Calculated properties

When triclinic SrCd15Be8O24 in P1 is calculated with r²SCANh, the theoretical E_gap with SO coupling is 2.08 eV, the ρ is 6.38 g/cm³ and the energy relative to competing phases is 90 meV/atom.
When triclinic La8Ag7CuO16 in P-1 is calculated with r²SCANh, the theoretical E_gap with SO coupling is 3.63 eV, the ρ is 5.92 g/cm³ and the energy relative to competing phases is 22 meV/atom.
When CaCd23Be6Se30 in P1 is calculated with HSEsol, the theoretical E_gap with SO coupling is 1.83 eV, the ρ is 5.52 g/cm³ and the energy relative to competing phases is 33 meV/atom.
When LuBi17Sc6O36 in P1 is calculated with r²SCANh, the theoretical E_gap with SO coupling is 3.25 eV, the ρ is 7.99 g/cm³ and the energy relative to competing phases is 70 meV/atom.
We ran HSE on monoclinic La15InMo8O48 in Cm and found that its theoretical E_gap with SO coupling is 5.01 eV, its ρ is 5.36 g/cm³ and its energy relative to competing phases is 77 meV/atom.
When triclinic Pb15Tm8CdSb8O48 in P1 is calculated with r²SCANh (remark: 4f levels left out), the theoretical E_gap with SO coupling is 3.76 eV.
When triclinic Bi7ScTi16O44 in P1 is calculated with r²SCANh, the theoretical E_gap with SO coupling is 3.46 eV, the ρ is 6.03 g/cm³ and the energy relative to competing phases is 19 meV/atom.
When monoclinic ZnSn7Nb8O28 in C2 is calculated with r²SCANh, the theoretical E_gap with SO coupling is 2.90 eV, the ρ is 5.50 g/cm³ and the energy relative to competing phases is 121 meV/atom.
We ran r²SCANh on CaBe8Cd7Sn16P32 in P-4 and found that its theoretical E_gap with SO coupling is 1.66 eV, its ρ is 4.35 g/cm³ and its energy relative to competing phases is 50 meV/atom.
When HgZn16Be15Se32 in I-4 is calculated with B3LYP, the theoretical E_gap with SO coupling is 3.24 eV, the ρ is 4.82 g/cm³ and the energy relative to competing phases is 26 meV/atom.
When Pb15MgO16 in Cm is calculated with HSE06+D3, the theoretical E_gap with SO coupling is 2.90 eV, the ρ is 9.58 g/cm³ and the energy relative to competing phases is 61 meV/atom.
We ran HSE on cubic Pb7MgTi8O24 in Pm-3m and found that its theoretical E_gap with SO coupling is 2.67 eV, its ρ is 7.80 g/cm³ and its energy relative to competing phases is 102 meV/atom.
When ErBi15Nb16O64 in P1 is calculated with HSE (remark: 4f levels left out), the theoretical E_gap with SO coupling is 3.75 eV.
We ran r²SCANh on B16SbAs8P7 in I-4 and found that its theoretical E_gap with SO coupling is 1.63 eV, its ρ is 4.46 g/cm³ and its energy relative to competing phases is 65 meV/atom.
We ran HSEsol on Hg7Zn24SnSe32 in Cm and found that its theoretical E_gap with SO coupling is 0.92 eV, its ρ is 6.10 g/cm³ and its energy relative to competing phases is 27 meV/atom.
We ran r²SCANh on orthorhombic Ga16Al16As31N in Fmm2 and found that its theoretical E_gap with SO coupling is 1.38 eV, its ρ is 4.54 g/cm³ and its energy relative to competing phases is 46 meV/atom.
We ran HSE on monoclinic Sc12Al11SbN24 in Pm and found that its theoretical E_gap with SO coupling is 1.98 eV, its ρ is 3.64 g/cm³ and its energy relative to competing phases is 253 meV/atom.
We ran B3LYP on cubic ordered Au2Se0.0625S0.9375 in P-43m and found that its theoretical E_gap with SO coupling is 2.87 eV, its ρ is 8.96 g/cm³ and its energy relative to competing phases is 1 meV/atom.
When triclinic LaGd3Mo6O24 in P1 is calculated with HSE, the theoretical E_gap with SO coupling is 4.77 eV.
When monoclinic Ga24Si5CO48 in P2/m is calculated with r²SCANh, the theoretical E_gap with SO coupling is 3.55 eV, the ρ is 5.30 g/cm³ and the energy relative to competing phases is 117 meV/atom.
When tetragonal Mg23HgZn8Te32 in P-42m is calculated with HSEsol, the theoretical E_gap with SO coupling is 2.33 eV, the ρ is 4.37 g/cm³ and the energy relative to competing phases is 14 meV/atom.
When triclinic Zn16Ge8Si7CN32 in P1 is calculated with r²SCANh, the theoretical E_gap with SO coupling is 3.98 eV, the ρ is 5.61 g/cm³ and the energy relative to competing phases is 43 meV/atom.
We ran r²SCANh on monoclinic NaBa16Cu15O24 in Cm and found that its theoretical E_gap with SO coupling is 3.03 eV, its ρ is 4.99 g/cm³ and its energy relative to competing phases is 36 meV/atom.
When triclinic Ag12InAl11Se12S12 in P1 is calculated with r²SCANh, the theoretical E_gap with SO coupling is 2.57 eV, the ρ is 4.56 g/cm³ and the energy relative to competing phases is 11 meV/atom.
We ran r²SCANh on Y12Bi3PO28 in C2/m and found that its theoretical E_gap with SO coupling is 2.74 eV, its ρ is 6.22 g/cm³ and its energy relative to competing phases is 65 meV/atom.
When monoclinic Lu31YO32(O2)16 in Cm is calculated with HSE, the theoretical E_gap with SO coupling is 5.89 eV.
We ran HSEsol on monoclinic BaMg11Zn12Se24 in Pm and found that its theoretical E_gap with SO coupling is 2.65 eV, its ρ is 4.33 g/cm³ and its energy relative to competing phases is 57 meV/atom.
We ran r²SCANh on triclinic Ga8Al7BiAs8P8 in P1 and found that its theoretical E_gap with SO coupling is 0.89 eV, its ρ is 4.23 g/cm³ and its energy relative to competing phases is 93 meV/atom.
We ran r²SCANh on Sc15In16SbO48 in R3 and found that its theoretical E_gap with SO coupling is 2.67 eV, its ρ is 5.78 g/cm³ and its energy relative to competing phases is 54 meV/atom.
When tetragonal B16BiAs8P7 in I-4 is calculated with r²SCANh, the theoretical E_gap with SO coupling is 1.39 eV, the ρ is 4.77 g/cm³ and the energy relative to competing phases is 111 meV/atom.
When tetragonal CaHg15Be16Te32 in I-4 is calculated with HSEsol, the theoretical E_gap with SO coupling is 1.61 eV, the ρ is 6.91 g/cm³ and the energy relative to competing phases is 33 meV/atom.
When monoclinic Zn16Nb7AsN24 in Pm is calculated with r²SCANh, the theoretical E_gap with SO coupling is 3.12 eV, the ρ is 5.89 g/cm³ and the energy relative to competing phases is 3 meV/atom.